Crystal, System, Functional, Remark, Reaction energy ΔE of the surface conversion [eV]
"clean Y2O3(111), bixbyite (D5_3) structure", "reaction Y* + In(CH3)3(g) → [1 In in Y's place]* + Y(CH3)3(g) at a top Y atom (originally bonded to 5 O), surface unit cell of 1.94 nm²", HSE06-D3(BJ)//r2SCAN+rVV10, not checked against measurements, 5.30